Simulation summary

compound & case & functional & remark & reaction energy (each species adsorbed separately) [eV] \\
\hline
the reaction Al(Me-amd)(CH3)2* → Al(Me-amd)(CH3)* + CH3* on Al/Cu-terminated θ-CuAl2(101) & Me-amd: N,N'-dimethylacetamidinate & optB88-vdW//rev-vdW-DF2 & this method puts whole depositions too far uphill & -0.11 \\